First-principles data

r²SCAN+U predicts that NiRbO2 (C2/m) has an incompressibility of 38 GPa.